Calculated properties

compound, space group, case, method, remark, result
amorphous SiO2 with one added Au atom, -, "charge state +1, averaged over cells", r2SCAN+rVV10 on r2SCAN geometries, the same calculation in r2SCAN missed its lab check; a learned potential made the glass, "migration energy barrier to a distance of 10 Å, referenced to the lowest site 0.99 eV"
Ti(CH3)2Cp2 adsorbed on N/Ti-terminated TiN(100), -, -, rev-vdW-DF2, this method missed its lab check on binding energies, "harmonic ΔG_ads at 200 °C, 10 Pa 0.45 eV; harmonic ΔG_ads at 300 °C, 10 Pa 0.72 eV; harmonic ΔG_ads at 400 °C, 10 Pa 0.98 eV"
CO on the (0001) face of α-quartz SiO2 with 9.7 F per nm², -, 0.70 intact molecules per nm², r2SCAN+rVV10, not checked against measurements, "adsorption energy, negative when adsorption is favourable -0.15 eV"
a single Na adatom on Pt(100), -, -, transition-state theory on r2SCAN+rVV10, "this method missed its lab check on barriers; only a scale, as the barrier is under 3 kT", single-path hopping rate in the most favorable direction at 400 °C 1.3e+11 s⁻¹
gaseous MoCp(CO)2, -, name: dicarbonyl(cyclopentadienyl)molybdenum, G0W0@ωB97X-D3(BJ)//ωB97X-D3(BJ), not checked against measurements, "binding energy of occupied level 7, counted from the highest, with levels of like energy grouped 13.6 eV; binding energy of occupied level 8, counted from the highest, with levels of like energy grouped 14.2 eV; binding energy of occupied level 9, counted from the highest, with levels of like energy grouped 14.2 eV; binding energy of occupied level 10, counted from the highest, with levels of like energy grouped 14.5 eV; binding energy of occupied level 11, counted from the highest, with levels of like energy grouped 14.6 eV; binding energy of occupied level 12, counted from the highest, with levels of like energy grouped 14.7 eV"
a-La2Si2O7, -, "reaction La-O + NH3 → La-NH2 + H-O of one molecule with one La-O bond, single reaction site picked for a low TS: breaking bond 2.36 Å, first shell of attacked La 7 O, first shell of leaving O 3 La, angles to the bond at leaving atom 109° and 110°", r2SCAN+rVV10, not checked against measurements; a learned potential made the glass; other bonds change too; the search is unsure in glasses with a metal, pre-reactive complex energy relative to the separated reactants (free molecule and empty glass) -0.02 eV
m-zirconia, -, "nitrogen interstitial defect (N_i), overall spin moment 0 μB when the defect charge is +3, 1 μB when it is +2", DD-r2SCAN, the host also self-traps holes; such values missed their lab check, "vertical optical emission energy, defect to valence band, charge +2 before capture 0.08 eV; vertical excitation energy from the VBM to the defect level, initial charge state +3 2.80 eV"
[Ru(SO4)2(OH)(H2O)3]²⁻ anion in water, -, "octahedral, doublet, ligand bound by 2 sulfuryl O; ligand, in any protonation state: sulfate", B3LYP-D4/C-PCM with no outer waters, -, bond length r(O-H) at the H bearing the most positive charge 0.972 Å; zero-point energy 331.6 kJ/mol; coordination number of the Ru center 6
Al_Si near the SiO2/Al0.25Ga0.75N polar-face interfaces, -, "1.7 Å into amorphous SiO2 from interface 1 (metal-polar Al0.25Ga0.75N(0001)/SiO2), site bonded to 4 O", DFT-r2SCAN, one site in one model; involves a charge at which the stack's own anions bond to each other; the same calculation in HSE06 missed its lab check, effective U for charge state 0 0.62 eV
cubic indium oxide, -, "nitrogen at the oxygen position adjacent to zinc at the indium position (N_O–Zn_In), charge +2, spin 1, on the In site with 6 O at a mean 2.19 Å, about C1 symmetry, nucleus: Zn with 4 O at 1.98 to 2.10 Å and 1 N at 2.21 Å, part of the defect, 2.21 Å from the atom with the most spin", r2SCAN on HSE06 geometries, -, ⁶⁷Zn quadrupolar coupling constant CQ 40.3 MHz; spin density integrated over the atom's Voronoi cell 0.032 electrons
bare Cu(111), -, "surface Cu atom (bonded to 9 Cu, and to Ti of the adsorbate; 0.1 Å above the adsorbate-free surface's top heavy atom) beside intact adsorbed Ti(NMe2)4, coverage 0.67 per nm²", PBEsol ΔSCF on r2SCAN+rVV10 geometries, "its lab check passed, but had no case like this", "EB(Cu 2p3/2) (EF = 0, calibrated to one experimental line) 932.55 eV; Cu 2p3/2 chemical shift referenced to the substrate's own Cu 2p3/2 line -0.26 eV"
cubic yttrium oxide, -, "hafnium at the yttrium position (Hf_Y), charge 0, spin 1/2, on the Y site with 6 O at a mean 2.28 Å, about C1 symmetry, nucleus: Hf with 6 O at 2.06 to 2.14 Å, part of the defect, 3.5 Å from the atom with the most spin", DFT-HSE06, -, spin density integrated over the atom's Voronoi cell 0.005 electrons; d-projected spin magnetization within the atom's PAW sphere 0.004 electrons
HZO, #7, "platinum at the hafnium position (Pt_Hf), polar orthorhombic phase, Hf and Zr in alternate (001) planes, charge +1, spin 1/2, about C1 symmetry, nucleus: Zr with 7 O at 2.01 to 2.38 Å, 2.38 Å from the atom with the most spin", DFT-HSE06, not checked against measurements, quadrupole interaction constant eQV_zz/h for zirconium-91 -47.3 MHz; asymmetry of the EFG tensor 0.38
cubic tungsten, #223, nickel impurity atoms dissolved, optB86b-vdW on r2SCAN geometries, the same calculation in r2SCAN missed its lab check on differences between solutes, "equilibrium activation enthalpy of vacancy-assisted diffusion, with its most stable site as the zero of energy 6.28 eV"
amorphous In-Ga-Zn-O (In:Ga:Zn = 1:1:2), -, "O atom (bonded to 1 Ga and 2 Zn; 3.75 Å from the defect) at an O vacancy with one H 4.8 Å away (charge -1; as H on metal; the missing O was bonded to 1 In and 2 Zn; the metals nearest to the vacant site are In at 1.4 Å, Zn at 2.0 Å, Zn at 2.5 Å, Zn at 3.1 Å and Zn at 3.3 Å)", LAK on r2SCAN geometries, "such values missed their lab check; a learned potential made the glass; metals trap two of the electrons, and in HSE06 such forms are almost never as stable as charge +1", NQCC C_Q for ¹⁷O 4.57 MHz
hydroxylated α-Al2O3(0001) surface with 15.3 bridging OH groups per nm², -, "surface O atom (bonded to 2 Al, and to W of the adsorbate; accepting an H bond from O; level with the adsorbate-free surface's top heavy atom) beside the adsorbed product of the step O-H* + W(NtBu)2(NMe2)2 → O-W(NtBu)2(NMe2)* + HNMe2, coverage = 0.73/nm2", r2SCAN ΔSCF on r2SCAN+rVV10 geometries, "its lab check passed, but had no case like this; the product may have lower forms", BE(O 1s) relative to E_vac of the surface prior to adsorption (single-line experimental calibration) 533.61 eV; O 1s chemical shift referenced to the substrate's own O 1s line -0.63 eV; initial-state term of ΔEB(O 1s) relative to the substrate line -0.31 eV; final-state contribution to the O 1s core-level shift relative to the substrate peak -0.32 eV
"InSb:Ge (F-43m, N_Ge = 9.0×10²⁰ cm⁻³, 6.25% of Sb sites)", -, "without spin-orbit coupling, r2SCAN+rVV10 cell size and shape kept as before doping, periodically spaced neutral dopants", HSE06 on r2SCAN geometries, this method missed its lab check, "rigid-band blue shift of the absorption edge of the undoped host at the same hole density 0.608 eV; conductivity effective mass of the undoped host with the same number of holes in the rigid-band model 0.393 mₑ; unscreened plasma frequency ħω_p (rigid-band model of the undoped host, same hole density) 1.78 eV"
"H-covered, 2×2-reconstructed InP(001) surface", -, "reaction SiH4(g) + H* → SiH3* + H2(g) (exchange with a surface group; the molecule's H atom bonds to the surface group's H atom, and the rest of the molecule stays on the surface) at a surface P atom, one H atom per surface dimer, 1.39 nm² supercell", transition-state theory on ωB97M-V//r2SCAN+rVV10, not checked against measurements, "log₁₀ of the rate of crossing the barrier from the gas, per free site, in s⁻¹, at p = 1 Torr and T = 400 °C -6.9; log₁₀ of the rate of crossing the barrier from the gas, per free site, in s⁻¹, at p = 1 Torr and T = 550 °C -4.9; log₁₀ of the rate of crossing the barrier from the gas, per free site, in s⁻¹, at p = 1 Torr and T = 700 °C -3.4; log k (base 10, s⁻¹) referenced to the adsorbed state, T = 400 °C -0.6; log k (base 10, s⁻¹) referenced to the adsorbed state, T = 550 °C 1.8; log k (base 10, s⁻¹) referenced to the adsorbed state, T = 700 °C 3.5"
low-density amorphous InGaZnO4 (4.75 g/cm³), -, "O atom (neighbours Ga at 1.81 Å (which has 4 O), In at 2.09 Å (5 O), Zn at 2.18 Å (5 O), In at 2.41 Å (5 O)), no defects, quench #8, broadening = 1 eV, energy calibrated to expt. ZnO peak", r2SCAN with a full core hole, such values missed their lab check; a learned potential made the glass, O K-edge onset energy (σ = 0.25 Mb) 531.95 eV; centroid energy of the O K-edge absorption spectrum between 528 and 548 eV 538.44 eV; photon energy of the 1st of 2 absorption maxima at the oxygen K edge 534.6 eV; O K-edge absorption peak energy (2nd of 2 peaks) 538.7 eV
"bond-breaking step BH3* → BH2* + H* on fluorine-precovered molybdenum (321), 10.8 F nm⁻²", -, periodic surface cell of 1.11 square nanometres, harmonic transition-state theory on r2SCAN+rVV10//rev-vdW-DF2, the same calculation in rev-vdW-DF2 missed its lab check on clean surfaces' barriers; any barrier to entering the layer is left out, "log10 of the reactive uptake coefficient at 300 °C, excluding site blocking by the layer 0.0"
a regular Hf-O bond near the interface of HfO2 on Si(001), -, "1.7 Å into the amorphous HfO2 from interface 1, the upper (001) face of Si against HfO2, total charge 0, reaction: Hf-O + NH3 → Hf-NH2 + H-O", HSE06 + transition-state theory with a kT/h prefactor, one path at one site in one model; the bonds that change differ from those named; not checked against measurements, log10 of the ZPE-corrected forward rate constant in s⁻¹ at 125 °C -5.5; log10 of the ZPE-corrected forward rate constant in s⁻¹ at 400 °C 2.3; log10(k_rev/s⁻¹) with zero-point energy correction at 125 °C 7.9; log10(k_rev/s⁻¹) with zero-point energy correction at 400 °C 10.2
a 2-atom Mg cluster on bare monoclinic HfO2(-111), -, "lowest form found, unreacted with the surface", DFT-PBEsol, the same calculation in r2SCAN+rVV10 missed its lab check, "ΔE per atom relative to bulk metal 0.83 eV; per-atom atomisation energy of the adsorbed cluster into gas-phase atoms, leaving the clean slab 0.89 eV"
reaction Ni(CH2CHCH2)(Cp)* → Ni(CH2CHCH2)* + (Cp)* on Ni-terminated δ-Ni2Si(100) (axes b < a < c) precovered with 13.4 Si per nm², -, periodic surface cell of 1.05 square nanometres, r2SCAN+rVV10//rev-vdW-DF2, the same calculation in rev-vdW-DF2 missed its lab check on clean surfaces' barriers; the surface itself rearranges; DFT didn't follow the whole path, "ETS − EIS, with the adsorbed reactant as initial state 0.54 eV"
the aqueous reaction SiHF2(SiH3) + NH2OH → SiF2(ONH2)(SiH3) + H2, -, "undissociated molecules at 1 mol/L in pure water, no explicit solvent", DLPNO-CCSD(T)/CBS//B3LYP-D4 plus ωB97M-V/SMD solvation, checked against only a few measurements, Gibbs free energy of reaction at 25 °C -79.8 kJ/mol
4H-polytype SiC(11-20) otherwise covered by H, -, "reaction H(g) + F* → HF(g) (abstraction by a radical) at a surface Si atom, C-H at a neighbouring site, 1.07 nm² periodic surface cell", transition-state theory on ωB97M-V//r2SCAN+rVV10, r2SCAN+rVV10 missed its lab check on barriers; a barrierless path may exist; a lower path may exist, "log₁₀ of the rate of crossing the barrier from the gas, per free site, in s⁻¹, at p = 1 Torr and T = 1100 °C -0.7; log₁₀ of the rate of crossing the barrier from the gas, per free site, in s⁻¹, at p = 1 Torr and T = 1350 °C 0.3; log₁₀ of the rate of crossing the barrier from the gas, per free site, in s⁻¹, at p = 1 Torr and T = 1600 °C 1.1"
"β-Si3N4(0001) (NH2: 6.0 nm⁻², NH: 6.0 nm⁻²)", -, "band of the antisymmetric N-C stretch of CH3 bonded to N (2 modes per cell) at the reacting site after the step N-H* + Hf(NMe2)4 → N-Hf(NMe2)3* + HNMe2, slab model with a cell area of 1.5 nm²", r2SCAN+rVV10, such values missed their lab check in r2SCAN+rVV10; the product may have lower forms, ω_harm (intensity-weighted mean) 1169 cm⁻¹
wurtzite AlN, P63mc, "Ga on Al's site next to Li on Al's site, charge -1, spin 1/2, about Cs symmetry", r2SCAN on HSE06 geometries, -, N↑ − N↓ summed over all Al atoms 0.00 electrons; N↑ − N↓ summed over all Ga atoms -0.01 electrons; N↑ − N↓ summed over all Li atoms 0.02 electrons; N↑ − N↓ summed over all N atoms 0.99 electrons
one Pd atom adsorbed on Si(111) with each topmost Si atom capped by a single F, -, -, HSE06+D3(BJ)//r2SCAN+rVV10, "the same calculation in r2SCAN+rVV10 missed its lab check on metal adatoms; the adatom is metastable, as it's lower once it enters or rearranges the surface; it lies within the top layers, so is no ordinary adatom; an idealized termination", "adatom adsorption energy E_ads (gas-phase atom as zero, negative if bound) -3.087 eV"
Ge on Si's site near the interface of SiO2 on Si0.5Ge0.5(001) strained to Si, -, "1.2 Å into the amorphous SiO2 from interface 1, at a site bonded to 4 O, Fermi level at the VBM of Si0.5Ge0.5, against Ge and Si", DFT-HSE06, one site in one model; not checked against measurements, defect formation energy in charge state 0 3.68 eV
cubic boron nitride, -, "carbon at the boron position adjacent to a boron vacancy (C_B–V_B), charge 0, spin 1, about Cs symmetry, nucleus: B with 4 N at 1.51 to 1.58 Å, 3.04 Å from the atom with the most spin, mean of 2 alike", PBEsol on HSE06 geometries, -, isotropic component of the boron-11 hyperfine interaction -6.07 MHz; axial part b of the boron-11 hyperfine tensor (where A∥ = a + 2b) 1.03 MHz; nuclear quadrupole coupling constant of ¹¹B -0.50 MHz; spin density integrated over the atom's Voronoi cell -0.002 electrons
non-crystalline In-Zn oxide of metal composition In:Zn = 1:3, -, "O atom (bonded to 4 Zn; to 3 Zn without the defect; 3.65 Å from the defect) at interstitial H (charge +1; as a hydroxyl; nearest metals Zn at 2.3 Å, Zn at 2.5 Å, In at 2.8 Å, In at 2.8 Å and In at 3.0 Å)", DFT-r2SCAN, "not checked against measurements; a learned potential made the glass; includes a lasting rearrangement of the glass; without the cell's charged background, about 0.2 eV higher per unit of positive charge; with the core hole its sign may differ", "initial-state chemical shift of the O 1s binding energy from its mean in the defect-free film 0.19 eV; O 1s binding energy shift in the initial-state approximation, relative to the same atom without the defect 0.28 eV"
hydroxylated wurtzite ZnO(0001) (5.6 bridging OH/nm²), -, "surface O atom (bonded to Zn, and to Sn of the adsorbate; accepting an H bond from O; 0.5 Å above the adsorbate-free surface's top heavy atom) beside the adsorbed product of the step O-Sn(NMe2)3* + H2O → O-Sn(NMe2)2(OH)* + HNMe2 (earlier: Sn(NMe2)4 binds at O-H and loses NMe2 as HNMe2), coverage = 0.92/nm2", r2SCAN ΔSCF on r2SCAN+rVV10 geometries, "its lab check passed, but had no case like this; the slab has an unscreened polarization field; the product may have lower forms", final-state contribution to the O 1s core-level shift relative to the substrate peak 0.07 eV